Computed values

formula; symmetry; system; theory; computed lowest direct band-gap energy E_dir [eV]; measured
AlBN2; #160; (0001) in-plane biaxial strain of +1%, no out-of-plane cell relaxation; PBE0@PBE; 6.026; -
scandium aluminum nitride ScAl3N4; #156; -; LDA; 2.947; -
YGe2SbTe5; #156; (0001) plane strained biaxially by -0.75%; LDA; 0.561; -
ReO3-type tungsten trioxide; -; (001) plane strained biaxially by +1%; GW (G₀W₀@PBE); 2.137; unstrained WO3 (P21/c): smallest direct gap 3.5 eV (direct optical gap, photoelectrochemical)
Y2ScGaN4; R-3m; -4.5% uniaxial strain along [1-100]; HSE06; 2.344; -
WMo3Te8; Pmm2; -1% biaxial strain in the (010) plane; rVV10; 0.772; -
AlAsO4; P3121; -; vdW-DF-cx; 4.185; -
sodium vanadium nitride Na3V6N11; #100; (100) plane strained biaxially by +3.6%; r²SCAN0; 2.794; -
3C-silicon carbide; -; +2.4% [001] uniaxial strain, lateral dimensions fixed; GW (G₀W₀@LDA); 5.666; unstrained SiC (cubic, F-43m): smallest direct gap 6.0 eV (300 K)
SnSi3O8; #42; -; PBEsol; 3.339; -
La4N2Se3; #58; -; PBE; 1.458; -
SiGe; #156; -; GFN1-xTB (tight binding); 0.898; -
wurtzite aluminum arsenide; -; -; PBE+D3(BJ); 1.793; AlAs (F-43m): smallest direct gap 3.02 eV (298 K, at zone centre)
AlBCO; -; 2D sheet; HSE06; 3.337; -
InGa2P2As; #119; -; HSE06; 1.405; -
Zn6GaAl3O12; Cm; -1% uniaxial strain along [001]; PBE0; 3.909; -